DFT results

Task: estimate the r2SCAN+SOC result for MnRu2Zn [P4/mmm].
Answer: orbital moments (spins along c, Ru) 0.056 μB, orbital moments (spins along a, Mn) 0.028 μB and orbital moments (spins along a, Ru) 0.050 μB

Q: What does r²SCAN give for CoC2N4H2 [Pnnm]?
A: The Curie temperature is 29 K, the spin wave stiffness is 21 meV Å² and the exchange stiffness is 0.28 pJ/m.

Task: estimate the r2SCAN+U result for CuV6O15 [P1].
Answer: elastic constant (C15) 1.4 GPa and elastic constant (C16) -3.2 GPa

Task: estimate the r²SCAN result for ZnFeIrO6 [P-31c].
Answer: Neel temperature 72 K, mean field temperature 125 K, Curie Weiss temperature -163 K, magnon bandwidth 97 meV, fastest magnon speed 20 km/s and slowest magnon speed 8.4 km/s

Q: What does r2SCAN+rVV10 give for Tl2MgPaSe4 [P2/m]?
A: The net magnetic moment is 0.00 μB per atom.

Task: estimate the r²SCAN result for the 197Au Mössbauer spectrum of BaMgAuAl2 [Imm2].
Answer: quadrupole splitting (Au) 2.38 mm/s, field gradient Vzz (Au) 22.4 ×10²¹ V/m² and field gradient's asymmetry (Au) 0.05

Q: What does r2SCAN+rVV10 give for the 197Au nuclear gamma resonance (NGR) spectrum of AuCrI4 [C2/c]?
A: The quadrupole splitting (Au) is -4.09 mm/s, the field gradient Vzz (Au) is -38.6 ×10²¹ V/m² and the field gradient's asymmetry (Au) is 0.05.

Q: What does r²SCAN give for Na5PbO5 [C2/m]?
A: The spin wave stiffness is 647 meV Å² and the exchange stiffness is 1.7 pJ/m.